crystal  system  theory  remark  shortest bond from adsorbate W to surface N [Å]  shortest hydrogen bond (N-H···Cl, from the surface's H to the acceptor) [Å]  largest change in W-Cl bond length on adsorption [Å]
WCl5 on non-crystalline Si3N4 with surface densities of 4.3 NH2 and 4.3 NH per nm²  intact molecule, surface coverage 0.86 nm^-2  r2SCAN+rVV10  one small patch, and a learned potential made the glass; the surface is metastable, as it has a lower form; a bond of the surface opens  1.96  2.11  0.192